Calculated properties

Formula  Symmetry  System  Functional  Remark  Surface energy γ [J m⁻²]
(100) Au5Hf surface  C2/m, No. 12  film thickness 13.2 Å  DFT (LDA)  doubtful: it includes the strain energy of another functional's geometry  1.77